Computed values

Task: estimate the MACE-MPA-0+D3(BJ) (machine-learned potential) result for InGaSSe (P63mc).
Answer: incompressibility 29 GPa

Q: What does MACE-MPA-0 (machine-learned potential) give for AgO4Se (P-1)?
A: The incompressibility is 18 GPa.

Q: What does HSE06 hybrid DFT give for AlHgSc2 (Fm-3m)?
A: The incompressibility is 83 GPa.

Task: estimate the PET-MAD-S 1.6 (machine-learned potential) result for Al2AsInP2 (P3m1).
Answer: incompressibility 70 GPa

Task: estimate the PET-OMat-S (machine-learned potential) result for Hf3ZrV4Ge4 (I4mm).
Answer: incompressibility 152 GPa

Q: What does DFT (PBEsol) give for AlGeSiZr2 (Imm2)?
A: The incompressibility is 134 GPa.

Task: estimate the r2SCAN meta-GGA result for Hf3Rh4Ta (Cm).
Answer: incompressibility 193 GPa

Task: estimate the MACE-MPA-0 (machine-learned potential) result for MgZn3Se3Te (Cm).
Answer: incompressibility 47 GPa

Q: What does MACE-MPA-0 (machine-learned potential) give for CMgSc2 (R-3m)?
A: The incompressibility is 51 GPa.

Q: What does DFT (PBEsol) give for InGa3N2As2 (R3m)?
A: The incompressibility is 85 GPa.

Q: What does PET-OMat-S (machine-learned potential) give for AuPt2Zn (P4/mmm)?
A: The incompressibility is 182 GPa.

Q: What does DFT (PBEsol) give for AgAl2AsSe2 (I-4m2)?
A: The incompressibility is 65 GPa.

Task: estimate the DFT-LDA result for O4SiZn2 (I-42m).
Answer: incompressibility 112 GPa

Task: estimate the HSE06 hybrid DFT result for EuGe2Ir (R-3m).
Answer: incompressibility 87 GPa

Q: What does DFT (PBEsol) give for AgAl3As2Te2 (P-4m2)?
A: The incompressibility is 60 GPa.

Task: estimate the EAM (force field) result for Cu4PtTa (F-43m).
Answer: incompressibility 183 GPa

Task: estimate the DFT-LDA result for I2Li4O (I4/mmm).
Answer: incompressibility 29 GPa

Task: estimate the HSE06 hybrid DFT result for Nb3Pt4Ta5 (I4mm).
Answer: incompressibility 225 GPa

Task: estimate the MACE-MPA-0 (machine-learned potential) result for Ag2CdSe2SiTe2 (C2).
Answer: incompressibility 40 GPa

Task: estimate the DFT (PBEsol) result for Al2Si2S3O3 (P1).
Answer: incompressibility 100 GPa

Task: estimate the DFT (PBEsol) result for NaLi2V3O6 (Cm).
Answer: incompressibility 173 GPa

Task: estimate the AM05 result for BiCu2LaO2Se2 (P4mm).
Answer: incompressibility 82 GPa

Task: estimate the PET-OMAD-S (machine-learned potential) result for CaGa2Rh3 (P6/mmm).
Answer: incompressibility 138 GPa

Task: estimate the N12 result for Cd2Ir (Fm-3m).
Answer: incompressibility 100 GPa